## Rh4Al(110) slab (I4/m), 16.9 Å thick film
PBEsol results
E_vac − E_F: 4.85 eV

## LiFePb2O6, (010) thin film, film thickness ~8 Å, plane indexed on the ordered lattice, Sn replacing the outermost Pb atoms
LDA results
E_vac − E_F: 5.45 eV

## Pd4Au3Al(100) slab (I4/mmm), 4.1 Å thick film
r2SCAN+D3(BJ) results
E_vac − E_F: 5.14 eV

## La4Ir2Rh(001) slab (C2/m), 12.6 Å thick film
HSE06 results
E_vac − E_F: 2.73 eV